Computed values

Calculations on BaSrFeO4 in Cmcm with r²SCAN+U yield an abs(C_Q) for Sr of 6.05 MHz, a highest-frequency Sr NQR line of 0.930 MHz, a principal EFG component V_zz at the Fe site of -3.36 ×10²¹ V/m² and an iron electric field gradient (EFG) asymmetry parameter of 0.01.